Simulation summary

BaSrZrSnO₆ [F4̄3m]; HSE06; calculated smallest direct band-gap energy Eg,dir 6.01 eV
Fe4Pt [I4/m], interstitial Al; r2SCAN; single-Al insertion potential -1.24 V; volume occupied by a single inserted Al atom 22.6 Å3; change in total magnetic moment of the cell on adding one Al atom -1.26 μ_B